Calculated properties

| Crystal | Space group | Case | Functional | Remark | Result | lab value |
|---|---|---|---|---|---|---|
| MoGeBi | Pm, No. 6 | - | r²SCAN+rVV10 | - | density 9.31 g/cm³; energy relative to competing phases 125 meV/atom; cohesive energy (E_coh) 4.20 eV per atom; total density of states (TDOS) at EF 0.34 per eV per atom | - |
| BaGeO2 | Pbcm | - | r2SCAN | - | volume per atom 18.8 Å³/atom | - |
| Cu₂Fe₂WS₅ | P1̄, No. 2 | - | r²SCAN+rVV10 | - | total magnetic moment per atom 0.01 μB per atom | - |
| B1 ThC | - | - | r2SCAN | - | density 10.49 g/cm³; energy relative to competing phases -3 meV/atom; cohesive energy (E_coh) 7.18 eV per atom; total density of states (TDOS) at EF 0.39 per eV per atom | density 10.6 g/cm³ (cubic, 298 K), cohesive energy 7.35 eV per atom (cubic, atomization energy from thermochemical data at 298 K) |
| LaSc₃O₆ | P2₁/c, No. 14 | treated as non-magnetic | r²SCAN+rVV10 | - | calculated band gap 4.05 eV | - |
| Ti₃NbP₅ | C2/m, No. 12 | - | r²SCAN+rVV10 | - | E_f -0.95 eV per atom | - |
| ScNiAg₃Bi₃ | P3m1, No. 156 | treated as non-magnetic | r²SCAN+rVV10 | - | E_f -0.11 eV per atom | - |
| CuAuCdO | Pbcm, No. 57 | - | r2SCAN | - | density 11.60 g/cm³; energy relative to competing phases 35 meV/atom; cohesive energy (E_coh) 3.43 eV per atom; total density of states (TDOS) at EF 0.16 per eV per atom | - |
| CoScO₃ | Pnma, No. 62 | - | r2SCAN | - | density 5.47 g/cm³; energy relative to competing phases 31 meV/atom; cohesive energy (E_coh) 6.02 eV per atom | - |
| Co₄Zn | R3̄m, No. 166 | - | r2SCAN | - | calculated band gap 0.00 eV | - |
| Tl₉InTe₆ | I4/m, No. 87 | - | r²SCAN+rVV10 | - | bulk modulus B0 29 GPa | - |
| Ga₂GeTe₃ | R3m, No. 160 | - | HSE06 | - | calculated smallest direct band-gap energy Eg,dir 0.73 eV; calculated Eg (with SOC) 0.20 eV | - |
| Ti₂Zn₃Si | Pmc2₁, No. 26 | - | r2SCAN | - | volume per atom 14.5 Å³/atom | - |
| Cr2Ga3Si | Cmce | - | r2SCAN | - | total magnetic moment per atom 0.07 μB per atom | - |
| HfWN₃ | Pnma, No. 62 | - | r2SCAN | - | density 13.36 g/cm³; energy relative to competing phases 133 meV/atom; cohesive energy (E_coh) 6.81 eV per atom; total density of states (TDOS) at EF 0.25 per eV per atom | - |
| PbInTiS₄ | Pnma, No. 62 | - | r2SCAN | - | bulk modulus B0 67 GPa | - |
| FePd2Au | P4/mmm | - | r2SCAN | - | bulk modulus B0 177 GPa | - |
| BiCoGeO₅ | P2₁/c, No. 14 | - | r²SCAN+U+rVV10 | - | density 7.38 g/cm³; energy relative to competing phases 8 meV/atom | - |
| In₃SbS₄ | Pnma, No. 62 | - | r2SCAN | - | volume per atom 25.1 Å³/atom | - |
| SrZrNSF | P4/nmm, No. 129 | - | r2SCAN | - | volume per atom 19.4 Å³/atom | - |
| RuWO₄ | P4̄2₁m, No. 113 | - | r2SCAN | - | bulk modulus B0 280 GPa | - |
| SrLaAlO₄ | I4mm, No. 107 | - | r2SCAN | - | volume per atom 12.7 Å³/atom | - |
| Mn₂WO₇ | P1̄, No. 2 | - | r²SCAN+U+rVV10 | - | density 6.78 g/cm³; energy relative to competing phases 51 meV/atom | - |
| HfMn₂C₂ | P6₃/mmc, No. 194 | - | r2SCAN | - | density 9.19 g/cm³; energy relative to competing phases 221 meV/atom; cohesive energy (E_coh) 5.87 eV per atom; total density of states (TDOS) at EF 0.36 per eV per atom | - |
| (120)-oriented Fr₂SrCdAt₆ surface | P2₁/c, No. 14 | - | r²SCAN+rVV10 | perhaps lowered by a distortion | surface energy per unit area 0.25 J m⁻² | - |
| LaPt | Cmcm, No. 63 | - | r2SCAN | - | volume per atom 25.3 Å³/atom | - |
| BiW₂O₇ | P1̄, No. 2 | - | r²SCAN+U | - | maximum local magnetic moment 0.32 μB; magnetisation μ0M 0.00 T; lowest energy among non-FM spin configurations, referenced to FM -42 meV per magnetic atom | - |
| MnFe5 | P63mc | - | r2SCAN | - | E_f 0.16 eV per atom | - |
| ScCo₂Ga | Fm3̄m, No. 225 | treated as non-magnetic | r2SCAN | - | E_f -0.34 eV per atom | - |
| MnGeTeO6 | P6322 | - | r²SCAN+U+rVV10 | - | maximum local magnetic moment 4.37 μB; magnetisation μ0M 0.00 T; lowest energy among non-FM spin configurations, referenced to FM -3 meV per magnetic atom | - |
| (145̄0)-oriented ZnMn₆O₇ surface | R3, No. 146 | - | r²SCAN+U | - | surface energy per unit area 1.13 J m⁻² | - |
| (211)-oriented FePt₆Cu surface | Fm3̄m, No. 225 | - | r2SCAN | - | surface energy per unit area 2.07 J m⁻² | - |